r2SCAN meta-GGA gives Ba5Cr5O14 in P-3m1 a V/N of 14.2 Å³ per atom.
r2SCAN meta-GGA gives ZnLa3O in Cmcm (spin-orbit: if heavy) an electrical resistivity due to phonon scattering at room temperature in the direction of highest conductivity (r²SCAN plus any spin-orbit coupling correction) of 94.38 μΩ-cm, a resistivity anisotropy ρ_max/ρ_min (r2SCAN, with any spin-orbit correction) of 1.26, a ρph(77 K) from Ziman's formula (r2SCAN, with any SOC correction) of 23.20 μΩ-cm, a phonon-limited TCR at room temperature (r2SCAN, including any SOC correction) of 0.345 % per K, a Drude relaxation time at room temperature of 5.43 fs and a plasma energy ħω_p (r2SCAN) of 2.88 eV.
r2SCAN+rVV10 predicts that Al4MnZnSe8 in P-4 has a phonon mean free path at 50% cumulative lattice thermal conductivity at room temperature (BTE, r2SCAN) of 104.2 nm and a four-phonon scattering fraction for heat-carrying modes at room temperature from the Boltzmann transport equation with r2SCAN of 8.1 %.
r2SCAN meta-GGA predicts that Sc3SbSe2 in P-3m1 has a theoretical energy band gap of 0.00 eV.
phonons at Γ and the response to a field (r2SCAN+rVV10) predicts that CdCu2GeTeS3 in Cm (temperature: 600, carriers: holes, doping: 19) has a static dielectric constant used in AMSET of 12.2 and a polar phonon effective energy ħω_eff of 27 meV.
a photodiode's simulation (drift-diffusion, with HSE06's gap and AMSET on r2SCAN's bands) gives In2BaTe4 in Cccm a bandwidth (BW) as a photodiode of 8.32 GHz, a bandwidth-efficiency product of 8.32 GHz, a saturation current density J_sat of 588.3 A/cm² and a quantum efficiency at a wavelength of 213 nm of 100 %.
HSE06 hybrid DFT gives Cu3VSe4 in P-43m a theoretical direct gap Eg^dir of 2.01 eV.
r2SCAN+rVV10 predicts that the Ca3SbBO3 (10-12) surface in P63/mmc has a surface energy per unit area of 1.10 J m⁻².
r2SCAN meta-GGA predicts that GaLa3O6 in Cmc21 has a high-frequency dielectric constant of 4.02, a lowest optical phonon frequency at Γ of 65 cm^-1, a max. Gamma-point phonon frequency (incl. LO/TO splitting) of 644 cm^-1 and a mean wavenumber of the polar vibrational modes of 194 cm^-1.
HSE06 hybrid DFT predicts that Na2CuFeO4 in P2/m has a density ρ of 4.38 g/cc and a signed distance to the hull of all other phases (positive above) of 106 meV/atom.
HSEsol gives Al2GeTe in P-4m2 a static k value of 12.0.
r2SCAN, for the best-conducting or the mean polarisation predicts that SnCuZr in Pnma (remark: above a zero of ε1 at 0.73 eV that is too damped to count) has a lowest plasmon energy ħω_p (highest-conductivity or averaged polarization) of 15.59 eV.